Calculated properties

When the (100) tetragonal CoGe<sub>2</sub>Nb surface [No. 129] (7.4 Å slab) is calculated with r²SCAN, the mean distance to the closest neighbouring atom is 2.449 angstrom, the distance between the top and bottom atomic planes of the slab is 5.835 angstrom and the minimum distance between any two atoms is 2.278 angstrom. We ran r²SCAN on monoclinic IrMgP [No. 14] and found that its length of lattice vector a is 5.336 angstrom, its length of lattice vector b is 5.174 angstrom, its lattice constant c is 7.510 angstrom, its crystal density is 8.854 g/cm^3, its mean distance to the closest neighbouring atom is 2.444 angstrom and its β (conventional cell) is 116.4 deg. When rhombohedral CoMo<sub>2</sub>NiSi<sub>2</sub> [No. 160] is calculated with HSE, the DOS within ~0.2 eV of E<sub>F</sub> is 0.572 states/eV per atom. When the point defect Hf<sub>Zr</sub> in rhombohedral N<sub>5</sub>Ti<sub>2</sub>VZr<sub>2</sub> [No. 166] (1 of 8 replaced) is calculated with GGA-PBEsol (remark: doubtful: the cells may differ in a second way, such as a distortion that only some of them made, so their differences needn't come from the stated change), the ΔE<sub>sub</sub> is 0.0 eV. We ran HSE on trigonal Al<sub>6</sub>AsN<sub>5</sub> [No. 157] and found that its conduction-band effective mass is 0.28 m_0. We ran TASK on the (11-20) rhombohedral CdInPS surface [No. 160] (4.1 Å slab) and found that its ionisation energy is 5.9 eV. When monoclinic ordered SrSi<sub>0.75</sub>Ge<sub>0.25</sub>F [No. 6] is calculated with TASK, the hole conductivity effective mass (directional harmonic mean) is 1.528 m_0. When the (100) monoclinic ordered PdGe<sub>0.5</sub>Si<sub>0.5</sub> surface [No. 4] (9.8 Å slab) is calculated with HSE, the DOS within ~0.2 eV of E<sub>F</sub> is 0.211 states/eV per atom. We ran r²SCAN on the (100) orthorhombic Co<sub>7</sub>Cu surface [No. 44] (6.1 Å slab) and found that its mean distance to the closest neighbouring atom is 2.383 angstrom, its distance between the top and bottom atomic planes of the slab is 4.994 angstrom and its minimum distance between any two atoms is 2.358 angstrom. When the neutral point defect S<sub>Se</sub> (next to 3 Hf) in trigonal HfS<sub>2</sub>Se<sub>2</sub>Ta [No. 156] (supercell of 24 atoms) is calculated with rVV10, the DOS within ~0.4 eV of E<sub>F</sub> is 0.372 states/eV per atom. When cubic Ba<sub>2</sub>FeNbO<sub>6</sub> [No. 225] is calculated with BLYP (remark: not the ground state), the magnetic moment per atom is 0.5 μB/atom. We ran SCAN+rVV10 on a vanadium-on-Ga substitution in TlSe-type In<sub>0.5</sub>Ga<sub>0.5</sub>Te (1 of 8 replaced) and found that its net magnetic moment of the simulation cell (spin only) is 1.926 μB and its highest spin moment of any atom is 2.056 μB. When the (11-20) rhombohedral BaF<sub>6</sub>Os surface [No. 166] (7.5 Å slab) is calculated with HSE, the calculated energy band gap is 2.2 eV. We ran rev-vdW-DF2 on the point defect Nb<sub>Mo</sub> in tetragonal CrMo<sub>2</sub>W [No. 123] (1 of 16 replaced) (remark: doubtful: it includes the strain energy of another functional's geometry) and found that its ΔE<sub>sub</sub> is -0.2 eV. When the point defect P<sub>Bi</sub> (site 2 of 2) in trigonal Bi<sub>4</sub>GeTe<sub>7</sub> [No. 164] (1 of 12 replaced) is calculated with DD-r2SCANH, the calculated max. energy gap near E<sub>F</sub> is 0.817 eV and the calculated energy separation between the highest filled and lowest empty states is 0.817 eV. In experiments on undoped Bi4GeTe7 (P-3m1), the band gap is 0.21 eV (electrical resistivity). We ran HSE on a Re dopant on a Sn site in δ-SnAu [P63/mmc] (1 out of 16) (remark: doubtful) and found that its net magnetic moment of the simulation cell (spin only) is 4.639 μB.